| formula | space group | case | method | cell volume per atom [Å^3/atom] |
|---|---|---|---|---|
| YScAu₂Cd₂ | No. 123 | superlattice with 1/1 periodicity | PET-OMat-S (machine-learned potential) | 21.5 |